Computed values

We ran transition-state theory on r2SCAN+rVV10 on dichlorobis(cyclopentadienyl)hafnium adsorbed on a full inhibitor layer of bis(dimethylamino)dimethylsilane (bound by SiMe2(NMe2)2 + H* → SiC4H12N* + C2H7N; 2.1 per nm²), less one molecule per cell, on amorphous SiO2 with 4.1 OH per nm² (1.45 nm² cell) (remark: not checked against measurements; one patch of a glass that a learned potential made; the reference layer relaxed to a lower form; the slab has a lower form; with estimated vibrations) and found that its Arrhenius E_des for intact molecular desorption at 250 °C is 0.75 eV, its log10 of the frequency factor for molecular desorption in s⁻¹ at 250 °C is 17.6, its base-10 logarithm of the rate constant for desorption of the intact molecule in s⁻¹ at 150 °C is 8.6, its base-10 logarithm of the rate constant for desorption of the intact molecule in s⁻¹ at 250 °C is 10.4 and its base-10 logarithm of the rate constant for desorption of the intact molecule in s⁻¹ at 350 °C is 11.5.
We ran transition-state theory on optB88-vdW//r2SCAN+rVV10 on WCl5 adsorbed on a full inhibitor layer of aniline (bound by aniline → C6H6N* + ½ H2; 2.0 per nm²) on clean (110) facet of W (1.48 nm² supercell) (remark: not checked against measurements; the inhibitors move aside, over an unknown barrier; with estimated vibrations) and found that its Arrhenius E_des for intact molecular desorption at 400 °C is 3.84 eV, its base-10 logarithm of the rate constant for desorption of the intact molecule in s⁻¹ at 250 °C is -19.5, its base-10 logarithm of the rate constant for desorption of the intact molecule in s⁻¹ at 400 °C is -11.2 and its base-10 logarithm of the rate constant for desorption of the intact molecule in s⁻¹ at 550 °C is -6.0.